{"formula": "Ag3As2", "sg": "P3", "xc": "r2SCAN+rVV10", "formation energy [eV atom⁻¹]": 0.0}